When the band of the O-H stretch of weakly hydrogen-bonded OH bonded to Si (the higher in wavenumber of 2 such; 2 modes per cell) at the reacting site before the step O-SiMe3* + Al2Me6 → O-Al2Me5* + SiMe4 (earlier: SiMe3(NMe2) binds at O-H and loses NMe2 as HNMe2) on (101) surface of α-cristobalite SiO2 with 4.9 Q³ silanols/nm² (lateral cell size 1.6 nm²) is calculated with DFT-PBEsol (remark: such values missed their lab check in r2SCAN+rVV10), the harmonic vibrational frequency (intensity-weighted average) is 3575 cm^-1.
When an adlayer of SiH on Rh(100) (1.16 nm² cell) is calculated with rev-vdW-DF2 (remark: a forced packing, past saturation), the work function at a coverage of 14.6 per nm² is 4.18 eV.
We ran DD-r²SCAN on the point defect Cr_Ti in anatase TiO2 (net spin moment: 1 μB for charge +3, 2 μB for charge +2) (remark: the same atoms are lower as another defect; the spin is unsure; the host also self-traps holes; such values missed their lab check) and found that its vertical valence-band-to-defect transition energy, initial charge +3 is 1.93 eV.
We ran PBEsol on HSE06 geometries on Si on Hf's site next to Y on Hf's site in HfSiO4 in I41/amd (charge -2, spin 1/2, about C1 symmetry, nucleus: Y with 8 O at 2.18 to 2.39 Å, part of the defect, 3.2 Å from the atom with the most spin) and found that its site spin magnetisation (Voronoi-cell integration) is 0.001 electrons.
We ran HSE06-D3(BJ)//r²SCAN+rVV10 on the ligand transfer F* + SiCl(CH3)3 → Cl* + SiF(CH3)3, which hands Cl to a top Zr atom (originally bonded to 5 F and 3 O) on fluorinated monoclinic ZrO2(-111) surface at a F coverage of 18.0 nm⁻² (lateral cell area of 1.33 nm²) (remark: r2SCAN+rVV10 missed its lab check on barriers; a lower path may exist; the starting site has a lower form; the surface is metastable, as it has a lower form) and found that its reaction barrier with respect to the adsorbed reactant is 1.14 eV, its transition-state energy relative to the separated reactants is 0.43 eV and its ETS − E_products(ads) is 1.09 eV.
We ran HSE06 on r²SCAN geometries on an H atom (neighbours Zn at 1.67 Å (which has 4 O), Zn at 1.96 Å (4 O), In at 1.96 Å (6 O); nearest O at 2.34 and 2.43 Å) at interstitial H (charge -1; as H on metal; nearest metals Zn at 1.7 Å, Zn at 2.0 Å, In at 2.0 Å, In at 2.8 Å and Zn at 3.3 Å) in amorphous indium zinc oxide with an atomic In:Zn ratio of 1:2 (remark: such values missed their lab check, which had only other elements; a learned potential made the glass; it may ionize in a larger cell; usually not the lowest form at this charge) and found that its ²H quadrupole coupling C_Q (eQV_zz/h) is 0.046 MHz and its asymmetry parameter η of the electric field gradient tensor is 0.80.
When the reaction Hf(THF)* + 4 F* → Hf vacancy + HfF4(THF)(g) at a top Hf atom (originally bonded to 6 F; already out on the surface, 6.3 Å from its lattice site) on fluorinated monoclinic HfO2(-111) surface at a F coverage of 18.3 nm⁻² (on a reconstructed surface, cell area 1.31 nm²) is calculated with HSE06-D3(BJ)//r²SCAN+rVV10 (remark: not checked against measurements; a state may be metastable; the surface has many rebuilt forms, and lower ones may exist; the surface is metastable, as it has a lower form), the ΔE_des of the etch product is 3.09 eV.
We ran RPBE//r²SCAN+rVV10 on the reaction Zr(OCH3)2* + F* + Si(CH3)3(OCH3)(g) → Zr(OCH3)3* + SiF(CH3)3(g) at a top Zr atom (originally bonded to 6 F) on β-ZrF4 (-111) surface (lateral cell area of 1.80 nm²) (remark: not checked against measurements; a state may be metastable) and found that its energy of reaction for ligand uptake is 0.19 eV.
When interstitial Cr in Nb4N3 in I4/mmm is calculated with RPBE on r²SCAN geometries (remark: not checked against measurements), the Cr defect formation energy (reference: elemental bulk Cr) is 4.89 eV.
When ZnO (P63mc) with Hf on 6.25% of the Zn sites (2.6×10²¹ cm⁻³) (periodic array of neutral dopants, at the undoped r2SCAN lattice, site symmetry 3m, no spin-orbit coupling) is calculated with HSE06 on r²SCAN geometries (remark: not checked against measurements), the calculated undoped host band gap is 2.514 eV.
We ran r²SCAN+rVV10 on the reaction La-O + NH3 → La-NH2 + H-O of one molecule with one La-O bond in non-crystalline La2Hf2O7 (at a typical 2.57 Å La–O bond (attacked La with CN = 6 to O, leaving O bound to 4 La, angles 97°, 98° and 146° to the bond), final state) (remark: a learned potential made the glass; other bonds change too; the attacked bond doesn't fully break) and found that its net Bader charge of the lanthanum atom under attack is 2.15 e, its net Bader charge on the departing O is -1.38 e, its net Bader charge on the reacting molecule's N is -1.42 e and its partial charge (Bader) on the transferred H is 0.61 e.
When a Zn atom (bonded to 4 O; 3.88 Å from the defect) at interstitial H (charge -1; as H on metal; nearest metals Zn at 1.6 Å, Zn at 1.7 Å, Zn at 2.7 Å, Zn at 2.9 Å and Zn at 3.0 Å) in amorphous gallium zinc oxide with an atomic Ga:Zn ratio of 1:5 is calculated with LAK on r²SCAN geometries (remark: such values missed their lab check; a learned potential made the glass; usually not the lowest form at this charge; includes a lasting rearrangement of the glass), the C_Q(⁶⁷Zn) is 29.6 MHz.
When the aqueous cleavage of the Si-C bond of Si(OH)2-CH2 in the ring Si(OH)2CH2(SiH2CH2) (a cluster model of SiC or SiCO) by OH⁻ (with 3 extra explicit water molecules and 1 M etchant, via an associative route) is calculated with r²SCAN-D4/SMD//B3LYP-D4 (remark: this method missed its lab check), the ΔGRC relative to isolated reactants (T = 25 °C) is -8.5 kJ/mol, the ΔG‡(TS1) vs. separated reactants (Si–O formation, 25 °C) is 41.4 kJ/mol, the ΔG(separated reactants → intermediate adduct) at 25 °C is 26.0 kJ/mol, the free energy of the second transition state (Si–C bond breaking and hydrogen transfer) relative to the isolated reactants at 25 °C is 42.3 kJ/mol and the Gibbs free energy change from the separated reactants to the product complex at 25 °C is -170.1 kJ/mol.
When zb-Zn0.67Mg0.33O:Sc with Sc on 12.5% of cation sites and compensating cation vacancies on 6.25% (zero external stress, random alloy modelled by one Zn23Mg16Sc6O48 SQS) is calculated with DFT (LDA) (remark: not checked against measurements), the a is 4.517 angstrom.
We ran DFT-PBEsol on La-P co-doped m-HfO2 (P21/c), 6.25 cat% La and 6.25 cat% P (zero external stress, random alloy modelled by one Hf28La2P2O64 SQS) (remark: not checked against measurements) and found that its shortest lattice parameter of the pseudocubic cell is 5.167 angstrom, its intermediate pseudo-cubic cell parameter is 5.168 angstrom and its longest cell edge in the pseudocubic setting is 5.358 angstrom.
When the (Cd_Ga + Cd_Ga) complex in wurtzite GaN (charge +1, spin 3/2, about C1 symmetry, nucleus: Cd with 4 N at 2.11 to 2.19 Å, part of the defect, 2.14 Å from the atom with the most spin) is calculated with r²SCAN on HSE06 geometries (remark: the isotropic part lacks core polarization), the ¹¹¹Cd isotropic hyperfine coupling constant is 161 MHz and the anisotropic ¹¹¹Cd hyperfine coupling constant b (A∥ = a + 2b) is 3.20 MHz.
We ran DD-RSH-CAM on the point defect Pd_Ta in B-Ta2O5 and found that its minimum Pd–O interatomic distance in charge state -2 is 1.93 angstrom, its distance of the Pd atom from the lattice site, charge -2 is 0.16 angstrom, its minimum Pd–O interatomic distance in charge state -3 is 2.08 angstrom, its distance of the Pd atom from the lattice site, charge -3 is 0.10 angstrom, its minimum Pd–O interatomic distance in charge state -4 is 2.14 angstrom and its distance of the Pd atom from the lattice site, charge -4 is 0.20 angstrom.
We ran DFT-HSE06 on Cd on In's site next to P on In's site in zinc-blende InP in F-43m (in its lowest form at each charge) and found that its relaxation volume ΔV_rel of the -1 charge state, Fermi energy at the valence band edge is -12.3 Å^3, its relaxation volume ΔV_rel of the -1 charge state, Fermi energy at the conduction band edge is -26.5 Å^3, its minimum dE_f/dε over defect orientations for biaxial tensile strain in the (001) plane, q = -1, EF at the VBM is 45 meV/%, its biaxial strain coefficient of the defect formation energy ((001) plane, tensile positive), highest value over all orientations, charge state -1, Fermi energy at the valence-band edge is 52 meV/%, its strain sensitivity of the defect formation energy under [110] uniaxial tensile stress, signed minimum over orientations (q = -1, Fermi level at VBM) is -10 meV/% and its max ∂E_form/∂ε for [110] uniaxial stress, tension positive, maximum taken over orientations, charge state q = -1, εF = VBM is 59 meV/%.
We ran PBEsol on r²SCAN geometries on Mo migration by the interstitial mechanism in NbSi2 in P6222 (remark: not checked against measurements) and found that its activation energy for migration in three dimensions is 0.80 eV and its formation energy of the highest transition state for Mo migration, referenced to bulk Mo is 5.54 eV.
When a Cl atom (bonded to 2 Zn of the surface) of reacted MoO2Cl2 (split into ClMoO2 (on O and Zn) and Cl (on Zn)) on clean (10-10) surface of wurtzite ZnO (areal coverage of 0.75 per square nanometer) is calculated with HSE06 ΔSCF on r²SCAN+rVV10 geometries (remark: its lab check passed, but had no case like this; other products may be lower), the Cl 2p3/2 core-level binding energy (CLBE, from the surface's pre-adsorption vacuum level, aligned to one measured peak) is 203.61 eV.
When a near-interfacial As vacancy in the HfO2/InAs(001) heterostructure (In-terminated substrate) (depth 5.0 Å into InAs from interface 1 (top cation-terminated InAs(001)/HfO2 interface), bonded to 4 In) is calculated with DFT-HSE06 (remark: one site in one model; one charge is only metastable; this method missed its lab check), the Et − Ev (0/-1), a-HfO2 is 3.04 eV, the (0/-1) charge transition level below the CBM of amorphous HfO2 is 2.52 eV, the Et − Ev (-1/-2), InAs is 1.10 eV, the E_CBM(InAs) − ε(-1/-2) is -0.86 eV, the Et − Ev (-1/-2), a-HfO2 is 3.62 eV and the (-1/-2) charge transition level below the CBM of amorphous HfO2 is 1.93 eV.
When the etch step *WBr4 + *Br → WBr5(g) (the W is an adatom, and takes Br from the terrace) on (110) surface of tungsten carrying 3.5 Br per nm² on the terrace (lateral cell area of 1.13 nm²) is calculated with rev-vdW-DF2//r²SCAN+rVV10 (remark: not checked against measurements; a structure isn't fully relaxed), the reaction energy to the adsorbed product in its most stable configuration found is 0.73 eV.
When Mg-doped layered hexagonal ZnS (50% of cation sites, layers held flat) (zero external stress, random alloy modelled by one Zn24Mg24S48 SQS) is calculated with DFT (LDA) (remark: not checked against measurements), the a is 4.079 angstrom and the lattice constant c is 5.365 angstrom.
We ran DFT-HSE06 on the point defect Hf_Ga in zincblende GaP in F-43m (charge -1, spin 1, about C3v symmetry, nucleus: Ga with 4 P at 2.34 to 2.37 Å, 3.88 Å from the atom with the most spin, mean of 3 alike) (remark: the isotropic part lacks core polarization) and found that its isotropic hf interaction constant a of ⁶⁹Ga is 112 MHz and its anisotropic part (A∥ − a_iso)/2 of the ⁶⁹Ga hyperfine interaction is 1.78 MHz.
We ran LAK on r²SCAN geometries on an O atom (bonded to 4 Ga at 1.88 to 2.08 Å) in amorphous indium gallium oxide with an atomic In:Ga ratio of 1:2 (quenched structure 3, no defects) (remark: such values missed their lab check; a learned potential made the glass) and found that its NQCC C_Q for ¹⁷O is -2.83 MHz.
We ran DLPNO-CCSD(T)/CBS//B3LYP-D4 plus ωB97M-V/SMD solvation on Si–H bond scission by HF(aq) in the SiH(SiH3)(OH)–H cluster model of Si (with 3 extra explicit water molecules and 1 M etchant, via an associative route) (remark: this method missed its lab check; the change with temperature is unreliable) and found that its log10 of the pseudo-first-order Eyring rate constant per bond in s⁻¹ at 80 °C and 1 mol/L etchant is 0.7.
When a parallel bilayer of CdI2-type ZnBr2 on GaSe sliding from AbbA BcA to AbbA CaB stacking (sites lettered from the bottom, anions in capitals, strained to a common lattice) is calculated with r²SCAN+rVV10 (remark: not checked against measurements; rough, as the fitted sliding curve is poor; the shear stress is rough), the peak interlayer shear stress (out of AbbA BcA stacking) is 236 MPa.
When W substituting for Co at the coincidence interface of Si-terminated CoSi2(111) with Ta-terminated WC-type TaN(0001) (one solute atom per 0.86 nm², matched at 7:12 surface cells, rotated by 10.9°, TaN strained by -2.2% and -2.2%) is calculated with DFT-r2SCAN (remark: this method missed its lab check; an idealized interface, with no sites tried inside the TaN; the conductor would break within itself first), the Rice-Wang change in work of separation per solute atom, solute on the CoSi2 fracture surface (negative if embrittling) is 0.92 eV and the change in interfacial work of separation ΔW_sep per area, solute on the CoSi2 side after fracture is 0.17 J m⁻².
When Pca2₁ ZrO2 with Mg on 3.12% and Nb on 6.25% of the cation sites (zero pressure, single Zr29Nb2MgO64 SQS realization, uniform (no nucleation or domain walls) switching through the tetragonal phase) is calculated with DFT-r2SCAN (remark: the same calculation in r2SCAN+rVV10 missed its lab check; real films switch at far lower fields), the intrinsic coercive field for forward switching, from the steepest slope of the energy path is 8.3 MV/cm and the ideal coercive field from the steepest point of the switching energy profile, backward is 8.7 MV/cm.
When a Zn atom (bonded to 4 O; to 5 O without the defect; 3.68 Å from the defect) at an O vacancy holding one H (charge -1; as H on metal; the missing O was bonded to 1 Ga and 3 Zn; nearest metals Ga at 1.8 Å, Zn at 2.1 Å, Zn at 2.2 Å, Zn at 2.8 Å and Zn at 3.2 Å) in amorphous Ga-Zn oxide (Ga:Zn = 1:2) is calculated with LAK on r²SCAN geometries (remark: such values missed their lab check; a learned potential made the glass; metals trap two of the electrons, and in HSE06 such forms are almost never as stable as charge +1), the C_Q(⁶⁷Zn) is -14.1 MHz.
When a Ga atom (bonded to 2 N at 1.87 to 1.91 Å, 1 O at 1.93 Å and 1 F at 2.08 Å; bonded to the added F; 0.7 Å into the GaN from the interface at the Ga face (0001) of GaN) at an N vacancy with added F (charge +2; 1.4 Å into the GaN from the interface at the Ga face (0001) of GaN) in a stack of polar-oriented GaN with SiO2 overlayers is calculated with HSE06 ΔSCF (remark: atoms' shifts narrowly missed their lab check; one small model of the interface), the Ga 2p core-level shift (CLS) from the mean binding energy inside the GaN in the absence of the defect is 2.32 eV.
We ran HISS on an O vacancy with added N near the interface of amorphous HfO2 on amorphous In3GaZn2O8 (2.9 Å into the amorphous In3GaZn2O8 from interface 1) (remark: one site in one model; includes a wider rearrangement of the stack; a lower structure may be missing; the passivant doesn't stay bonded at the defect; its depth differs with its charge; not checked against measurements) and found that its binding energy with respect to atomic N (positive = exothermic binding) at EF = EV of amorphous In3GaZn2O8 is 6.34 eV.